Computed values

1. NSr4Te2 (space group I4/mmm, tetragonal): r2SCAN+rVV10 bulk modulus 39 GPa
2. Hf3Nb3Sn2 (space group R32): DFT-r2SCAN bulk modulus 136 GPa
3. TiNbSi (space group Pnma): DFT-r2SCAN bulk modulus 161 GPa
4. Sr2InSn4 intermetallic (space group P2_1/m, monoclinic): DFT-r2SCAN bulk modulus 36 GPa
5. SrCo2O4 (space group P21/m): r2SCAN+U bulk modulus 169 GPa
6. Y2ZrRh3 intermetallic (space group P-3m1, trigonal): DFT-r2SCAN bulk modulus 132 GPa
7. Bi2Cu2O4SrTe2 (space group I4/mmm, tetragonal): r2SCAN+rVV10 bulk modulus 44 GPa
8. Y3Ru2Al9 intermetallic (space group Immm, orthorhombic): DFT-r2SCAN bulk modulus 105 GPa